DFT results

Crystal	Case	Theory	Remark	E_ads of the molecule (negative = bound) [eV]
bare TiN(100)	H2 adsorbed on a full inhibitor layer of ethanethiol (bound by EtSH → C2H5S* + ½ H2; 5.0 per nm²), 1.78 nm² cell	optB88-vdW//r2SCAN+rVV10	r2SCAN+rVV10 missed its lab check on layers' densities and losses	-0.03
clean W(110) surface	HfCl4 adsorbed on a full inhibitor layer of imidazole (bound by imidazole → C3H3N2* + ½ H2; 6.1 per nm²), supercell area of 1.48 nm²	r2SCAN+rVV10	not checked against measurements	-1.15
a-HfO2 slab with 6.7 surface OH per nm²	H2O adsorbed on a full inhibitor layer of benzotriazole (bound by benzotriazole + OH* → C6H4N3* + H2O; 4.2 per nm²), supercell area of 1.19 nm²	HSE06-D3(BJ)//r2SCAN+rVV10	r2SCAN+rVV10 missed its lab check on layers' densities and losses; one patch of a glass that a learned potential made	-0.96
dehydrated surface of amorphous SiO2 bearing strained, exposed Si centers and 1.4 free OH groups per square nanometer	tricarbonyl(trimethylenemethane)ruthenium adsorbed on a full inhibitor layer of butanethiol (bound by BuSH → C4H9S* + H*; 0.7 per nm²), supercell area of 1.45 nm²	rev-vdW-DF2//r2SCAN+rVV10	not checked against measurements; one patch of a glass that a learned potential made; the slab has a lower form	-0.57
clean Ru(0001) surface	bis(cyclopentadienyl)dimethylhafnium adsorbed on a full inhibitor layer of trimethoxy(propyl)silane (bound by Si(nPr)(OMe)3 → SiC6H15O3* + ½ H2; 1.9 per nm²), less one molecule per cell,, supercell area of 1.57 nm²	optB88-vdW//r2SCAN+rVV10	not checked against measurements	-1.38
bare Cu(111)	(cyclopentadienyl)tris(dimethylamido)hafnium adsorbed on a full inhibitor layer of butyltrihydroxysilane (bound by Si(nBu)(OH)3 → SiC4H11O3* + ½ H2; 5.4 per nm²), 1.48 nm² cell	r2SCAN+rVV10	not checked against measurements; the reference layer relaxed to a lower form	-0.58
clean Mo(110) surface	MoF6 adsorbed on a full inhibitor layer of butanal (bound by butanal → C4H7O* + ½ H2; 5.9 per nm²), less one molecule per cell,, supercell area of 1.54 nm²	rev-vdW-DF2//r2SCAN+rVV10	not checked against measurements; it binds more strongly between the inhibitors; the adsorbed precursor is ionized, so this holds only at about one per cell	-1.41